Computed values

Crystal & System & Method & Remark & Isotropic ³¹P hyperfine coupling constant [MHz] & Dipolar ³¹P hyperfine coupling T (A∥ = A$_{iso}$ + 2T) [MHz] \\
\hline
3C-gallium phosphide & $\mathrm{Hf_{Ga}}$ center, charge -1, spin 1, about C3v symmetry, nucleus: P with 3 Ga at 2.34 Å and 1 Hf at 2.48 Å, 2.48 Å from the atom with the most spin, mean of 3 alike & r2SCAN on HSE06 geometries & the isotropic part lacks core polarization & -42.7 & -0.78 \\